When antipolar orthorhombic Pbca HfO₂ (clamped to the polar phase's (101) plane at +1% biaxial strain, in its own lowest orientation) is calculated with r2SCAN+rVV10 (remark: not checked against measurements), the energy above the polar Pca2_1 film is -16.1 meV per formula unit.